DFT results

[r²SCAN] AlZr2NbO8 in I-4, -2% axial strain in the [001] direction: ΔE vs. the undeformed cell = 4.326 meV per atom, longitudinal stress in uniaxial tension (+) or compression (−) = -6.304 GPa
[Vashishta (force field)] indium(III) phosphide, under biaxial strain of +3% in the (001) plane: ΔE vs. the undeformed cell = 12.32 meV per atom, mean in-plane stress σ_∥ (positive = tensile) = 2.315 GPa
[PET-MAD-S 1.6 (machine-learned potential)] nickel disilicide in Fm-3m, (001) in-plane biaxial strain of +2%, no out-of-plane cell relaxation: ΔE vs. the undeformed cell = 10.99 meV per atom, mean in-plane stress σ_∥ (positive = tensile) = 6.090 GPa
[PBE] Ba2YNbO6 in Fm-3m, +0.75% uniaxial strain along [111]: ΔE vs. the undeformed cell = 0.401 meV per atom, longitudinal stress in uniaxial tension (+) or compression (−) = 1.224 GPa
[MACE-MPA-0 (machine-learned potential)] Sr3HfSnO7 in I4mm, under biaxial strain of +0.75% in the (001) plane: ΔE vs. the undeformed cell = 1.334 meV per atom, mean in-plane stress σ_∥ (positive = tensile) = 1.889 GPa
[GFN1-xTB (tight binding)] boron nitride in P-6m2, under biaxial strain of +2% in the (0001) plane: ΔE vs. the undeformed cell = 23.42 meV per atom, mean in-plane stress σ_∥ (positive = tensile) = 19.39 GPa
[rigid-ion Morse (force field)] Sr2SnTiO6 in I4/m, under biaxial strain of -1% in the (100) plane (remark: doubtful): ΔE vs. the undeformed cell = 2.654 meV per atom, mean in-plane stress σ_∥ (positive = tensile) = -3.389 GPa
[PET-OMat-S (machine-learned potential)] Co4B3 in C2/c, ε = +3% along [010], all other strain components zero: ΔE vs. the undeformed cell = 9.044 meV per atom, longitudinal stress in uniaxial tension (+) or compression (−) = 11.40 GPa
[PET-OMat-S+D3(BJ) (machine-learned potential)] Ga3AlO6 in Cm, +1% axial strain in the [010] direction: ΔE vs. the undeformed cell = 0.896 meV per atom, longitudinal stress in uniaxial tension (+) or compression (−) = 2.764 GPa
[RPBE] cadmium(II) fluoride, sheet, uniaxial strain ε_xx = +1.6%, x ∥ shortest lattice vector: ΔE vs. the undeformed cell = 1.151 meV per atom, 2D uniaxial stress σ (positive in tension) = 0.633 N/m
[PBEsol] delafossite ScCuO2 in R-3m, ε = +2.4% along [0001], all other strain components zero: ΔE vs. the undeformed cell = 8.173 meV per atom, longitudinal stress in uniaxial tension (+) or compression (−) = 8.872 GPa
[CHGNet 0.3.0 (machine-learned potential)] HfWTi2O8 in P-4m2, under biaxial strain of +1% in the (110) plane: ΔE vs. the undeformed cell = 0.879 meV per atom, mean in-plane stress σ_∥ (positive = tensile) = 1.131 GPa
[GFN1-xTB (tight binding)] CV2 in P-3m1, under biaxial strain of +0.75% in the (0001) plane: ΔE vs. the undeformed cell = 1.381 meV per atom, mean in-plane stress σ_∥ (positive = tensile) = 1.925 GPa
[MACE-MPA-0 (machine-learned potential)] SrCaTi2O6 in I-42m, +0.8% biaxial strain in the (001) plane: ΔE vs. the undeformed cell = 1.386 meV per atom, mean in-plane stress σ_∥ (positive = tensile) = 2.303 GPa
[MACE-MPA-0 (machine-learned potential)] SiGe in P-6m2, +1.6% biaxial strain in the (0001) plane: ΔE vs. the undeformed cell = 6.055 meV per atom, mean in-plane stress σ_∥ (positive = tensile) = 2.684 GPa
[PET-MAD-S 1.6 (machine-learned potential)] In5P4As in R3m, strained +6.75% in shear between [0001] and [1-100]: ΔE vs. the undeformed cell = 9.117 meV per atom, stress in shear = 1.669 GPa
[GFN1-xTB (tight binding)] willemite-II silicon nitride, (111) in-plane biaxial strain of -1.5%, no out-of-plane cell relaxation: ΔE vs. the undeformed cell = 7.844 meV per atom, mean in-plane stress σ_∥ (positive = tensile) = -8.292 GPa
[PBEsol] In3Ga2AlN6 in P3m1, strained +4.5% in shear between [11-20] and [1-100]: ΔE vs. the undeformed cell = 6.100 meV per atom, stress in shear = 3.297 GPa
[PET-OMAD-S (machine-learned potential)] K2CuSb in Cmcm, under biaxial strain of +1% in the (001) plane: ΔE vs. the undeformed cell = 0.645 meV per atom, mean in-plane stress σ_∥ (positive = tensile) = 0.320 GPa
[Tersoff (force field)] GeSi5 in Imm2, +2% uniaxial strain along [001]: ΔE vs. the undeformed cell = 2.451 meV per atom, longitudinal stress in uniaxial tension (+) or compression (−) = 1.944 GPa
[SevenNet-0 (machine-learned potential)] Zr2CN in R-3m, under biaxial strain of +0.5% in the (0001) plane: ΔE vs. the undeformed cell = 0.786 meV per atom, mean in-plane stress σ_∥ (positive = tensile) = 1.965 GPa
[PBE+D3] In4GaP3As2 in R3m, under biaxial strain of -1.2% in the (0001) plane: ΔE vs. the undeformed cell = 2.965 meV per atom, mean in-plane stress σ_∥ (positive = tensile) = -1.526 GPa
[SevenNet-l3i5+D3(BJ) (machine-learned potential)] rutile SnO2 in P42/mnm, +2% uniaxial strain along [001], other dimensions held: ΔE vs. the undeformed cell = 5.485 meV per atom, longitudinal stress in uniaxial tension (+) or compression (−) = 6.946 GPa
[SevenNet-l3i5+D3(BJ) (machine-learned potential)] Ga2Al2P3As in Amm2, strained +5.4% in shear between [001] and [010]: ΔE vs. the undeformed cell = 9.961 meV per atom, stress in shear = 2.855 GPa
[PBEsol] CdHgZnS3 in P3m1, under biaxial strain of -2.4% in the (0001) plane: ΔE vs. the undeformed cell = 9.161 meV per atom, mean in-plane stress σ_∥ (positive = tensile) = -2.546 GPa
[EAM (force field)] TiTaW in Imma, -2.4% axial strain in the [001] direction: ΔE vs. the undeformed cell = 5.116 meV per atom, longitudinal stress in uniaxial tension (+) or compression (−) = -3.697 GPa
[PET-MAD-S 1.6 (machine-learned potential)] NaMo6Se8 in R-3, +2.4% biaxial strain in the (0001) plane: ΔE vs. the undeformed cell = 4.200 meV per atom, mean in-plane stress σ_∥ (positive = tensile) = 1.260 GPa
[MACE-MPA-0 (machine-learned potential)] YCI, sheet, +3% uniaxial strain along a shortest lattice vector: ΔE vs. the undeformed cell = 5.704 meV per atom, 2D uniaxial stress σ (positive in tension) = 2.467 N/m
[PBE] marcasite-type ruthenium diantimonide in Pnnm, under biaxial strain of -1.5% in the (100) plane: ΔE vs. the undeformed cell = 6.667 meV per atom, mean in-plane stress σ_∥ (positive = tensile) = -3.253 GPa
[MACE-MPA-0 (machine-learned potential)] Ta3NbN4O4 in Cm, under biaxial strain of +1% in the (001) plane: ΔE vs. the undeformed cell = 3.145 meV per atom, mean in-plane stress σ_∥ (positive = tensile) = 3.592 GPa
[PET-OMat-S (machine-learned potential)] Fe7Co in Im-3m, under biaxial strain of -2.4% in the (001) plane: ΔE vs. the undeformed cell = 9.777 meV per atom, mean in-plane stress σ_∥ (positive = tensile) = -5.712 GPa
[Stillinger-Weber (force field)] 4H-zinc sulphide in P6_3mc, under biaxial strain of -3% in the (0001) plane: ΔE vs. the undeformed cell = 17.45 meV per atom, mean in-plane stress σ_∥ (positive = tensile) = -5.828 GPa